Pd4AuZn5(110) (P4/mmm), slab thickness = 4.1 Å; optB88-vdW (remark: doubtful: it includes the strain energy of another functional's geometry); surface formation energy: 1.27 J/m²
LaZnAs2(100) (P4/nmm), slab thickness = 8.1 Å; SevenNet-l3i5 (machine-learned potential); surface formation energy: 0.55 J/m²
HfSbTe (Immm), (100) surface, 9.6 Å film; SevenNet-0 (machine-learned potential); surface formation energy: 0.93 J/m²
La3Bi2Te (P-3m1), (11-20) surface, 9.2 Å film; MS0 (remark: doubtful: it includes the strain energy of another functional's geometry); surface formation energy: 0.86 J/m²
PtGaS (P21), (100) surface, 11.0 Å film; rev-vdW-DF2 (remark: doubtful: it includes the strain energy of another functional's geometry); surface formation energy: 0.75 J/m²
ScAsS(100) (P4/nmm), slab thickness = 5.5 Å; r²SCAN+D3(BJ)-ATM; surface formation energy: 1.40 J/m²
W3MoC4 (Imm2), (100) surface, 4.3 Å film; WC (remark: doubtful: it includes the strain energy of another functional's geometry); surface formation energy: 4.18 J/m²
V6Mo (R-3), (11-20) surface, 11.1 Å film; vdW-DF-cx (remark: doubtful: it includes the strain energy of another functional's geometry); surface formation energy: 3.24 J/m²
chalcopyrite copper gallium diselenide(110), slab thickness = 4.0 Å; SevenNet-0+D3(BJ) (machine-learned potential); surface formation energy: 0.51 J/m²
V (Fd-3m), (001) surface, 4.6 Å film; MEAM (force field); surface formation energy: 2.55 J/m²; vs measured: V (bcc, Im-3m): mean surface energy = 2.5 J/m²
α-cristobalite germanium dioxide(100), slab thickness = 5.0 Å; r²SCAN+rVV10; surface formation energy: 0.73 J/m²
Ba3Pd2Ge4 (C2/m), (110) surface, 11.9 Å film; HSE12s (remark: doubtful: it includes the strain energy of another functional's geometry); surface formation energy: 0.71 J/m²
YAu3(001) (Pmmn), slab thickness = 5.1 Å; r2SCAN; surface formation energy: 0.87 J/m²
lithium metasilicate (Li2SiO3) (Cmc21), (110) facet, slab thickness = 14.0 Å; rigid-ion Morse (force field); surface formation energy: 1.01 J/m²
Ag3Zn3Al2(010) (C2/m), slab thickness = 11.4 Å; SCAN+rVV10 (remark: doubtful: it includes the strain energy of another functional's geometry); surface formation energy: 1.05 J/m²
InAu2SbBi2(11-20) (R3m), slab thickness = 7.1 Å; PBEsol; surface formation energy: 0.53 J/m²
CrNi5(101) (P4/mmm), slab thickness = 9.5 Å; MEAM (force field); surface formation energy: 2.01 J/m²
HfPd2In(110) (P4/mmm), slab thickness = 4.7 Å; PET-MAD-S 1.6 (machine-learned potential); surface formation energy: 1.20 J/m²
Fe2Co(110) (I4/mmm), slab thickness = 9.9 Å; HSE12s (remark: doubtful: it includes the strain energy of another functional's geometry); surface formation energy: 2.28 J/m²
TiMo8(100) (C2/m), slab thickness = 18.0 Å; PET-OMat-S (machine-learned potential); surface formation energy: 3.04 J/m²
Pt5PdCu6(001) (P2/m), slab thickness = 19.5 Å; LDA (remark: doubtful: it includes the strain energy of another functional's geometry); surface formation energy: 2.14 J/m²
AlCu (P21/m), (010) surface, 8.0 Å film; PET-OMAD-S (machine-learned potential); surface formation energy: 1.37 J/m²
Cs2GeCl5Br(100) (I4mm), slab thickness = 14.7 Å; HSE06; surface formation energy: 0.09 J/m²
Ca2PdIn(110) (P4/mmm), slab thickness = 9.9 Å; PBEsol; surface formation energy: 0.72 J/m²
Ti4AlSb (C2/m), (110) surface, 10.2 Å film; HSE06 (remark: doubtful: it includes the strain energy of another functional's geometry); surface formation energy: 2.12 J/m²
CaAgGa4(110) (C2/m), slab thickness = 15.3 Å; PET-OMAD-S (machine-learned potential); surface formation energy: 0.71 J/m²
NiTeS2 (R-3m), (11-20) surface, 6.8 Å film; HSE06 (remark: doubtful: it includes the strain energy of another functional's geometry); surface formation energy: 0.30 J/m²
SrTeF6(100) (C2/m), slab thickness = 8.9 Å; PET-MAD-S 1.6 (machine-learned potential); surface formation energy: 0.11 J/m²
molybdenum diarsenide (MoAs2) (C2/m), (110) facet, slab thickness = 12.1 Å; PBEsol; surface formation energy: 1.30 J/m²
BaMg2FeH8(10-10) (P-3m1), slab thickness = 11.7 Å; r2SCAN; surface formation energy: 0.51 J/m²
Mg5TiIr6 (Immm), (001) surface, 13.0 Å film; PBEsol; surface formation energy: 1.83 J/m²
Fe2IrRh6(001) (C2/m), slab thickness = 19.3 Å; r²SCAN+rVV10 (remark: doubtful: it includes the strain energy of another functional's geometry); surface formation energy: 2.59 J/m²